Formula & System & Method & Remark & Result \\
\hline
MoCl₅ on O-terminated TiN(111), with a full O layer occupying the next N layer's sites & coverage 1.08 per nm², intact & r2SCAN+rVV10 & an idealized termination; a bond of the surface opens & shortest bond from adsorbate Cl to surface Ti 2.36 Å; largest change in d(Mo–Cl) from the free to the adsorbed molecule 0.287 Å \\
BCl₃ adsorbed on the clean C54 TiSi₂(001) surface & coverage 0.64 per nm², intact & r2SCAN+rVV10 & the thin slab distorts; the surface is metastable, as it has a lower form & shortest bond from adsorbate Cl to surface Ti 2.61 Å; shortest bond from adsorbate B to surface Si 2.01 Å; largest change in d(B–Cl) from the free to the adsorbed molecule 0.172 Å \\
HCl adsorbed on bare rutile TiO2(110) & coverage 0.87 per nm², reacted: split into Cl (on Ti) and H (on O), 1 Cl-H bond opened & r2SCAN+rVV10 & - & shortest bond from adsorbate Cl to surface Ti 2.27 Å; shortest bond from adsorbate H to surface O 0.97 Å; closest H···Cl hydrogen-bonding contact, surface O-H as donor 2.43 Å \\